crystal, system, theory, remark, oxygen-17 quadrupolar coupling C_Q [MHz], quadrupole asymmetry parameter η
amorphous Ga-Zn-O with Ga:Zn = 1:1, "O atom (bonded to 1 Ga and 2 Zn; 3.41 Å from the defect) at an O vacancy holding two H (charge +2; as one H on metal and a hydroxyl; the missing O was bonded to 2 Ga and 1 Zn; nearest metals Zn at 1.7 Å, Ga at 1.8 Å, Ga at 3.0 Å, Ga at 3.1 Å and Ga at 3.6 Å)", r2SCAN, such values missed their lab check; a learned potential made the glass; includes a lasting rearrangement of the glass, 5.14, 0.41